Computed values

HSE06 gives the silicon-oxygen pair (Si<sub>Hf</sub>–O<sub>i</sub>) in ferroelectric orthorhombic hafnium(IV) oxide (remark: the host may rearrange around O_i(+2)) a binding energy (positive if they attract) (Fermi level at the host's own trapped hole's level) of 0.71 eV.
PBE0 gives Ti on Mg's site next to a vacancy of O in MgO [Fm-3m] a binding energy (positive if they attract) (Ti_Mg(+2) + v_O(+1) → Ti_Mg–v_O(+3)) of -0.94 eV, a binding energy (positive if they attract) (Ti_Mg(+1) + v_O(+1) → Ti_Mg–v_O(+2)) of -0.37 eV, a binding energy (positive if they attract) (Ti_Mg(+1) + v_O(0) → Ti_Mg–v_O(+1)) of 0.25 eV and a binding energy (positive if they attract) (Ti_Mg(0) + v_O(0) → Ti_Mg–v_O(0)) of 0.59 eV.
HSE06 predicts that C on O's site next to F on O's site in monoclinic ZrO2 [P21/c] (remark: the host may rearrange around C_O(+4)) has a binding energy (positive if they attract) (C_O(+4) + F_O(+1) → C_O–F_O(+5)) of -0.12 eV.
PBE0 gives La on Hf's site next to Y on Zr's site in HfZrO4 [Pc] (an ordered alloy) a binding energy (positive if they attract) (La_Hf(-1) + Y_Zr(-1) → La_Hf–Y_Zr(-2)) of -0.09 eV.